crystal; case; functional; remark; log10 of the net turnover frequency in s⁻¹ at 250 °C, neglecting competing reactions; log10 of the net turnover frequency in s⁻¹ at 400 °C, neglecting competing reactions; log10 of the net turnover frequency in s⁻¹ at 550 °C, neglecting competing reactions
surface-hydroxylated (1̄11)-oriented monoclinic HfO₂ carrying 2.3 terminally bound and 2.3 bridged OH per nm²; "reaction O-[C3H9Si]* + MoO2Cl2 → O-MoO2Cl* + [C3H9Si]Cl at a full inhibitor layer of (dimethylamino)trimethylsilane (bound by SiMe3(NMe2) + H* → SiC3H9* + C2H7N; 3.1 per nm²), 1.31 nm² supercell, gas pressure 10 Pa"; transition-state theory on r2SCAN+rVV10; "not checked against measurements; an unconfirmed saddle; with estimated vibrations"; -6.9; -5.8; -5.0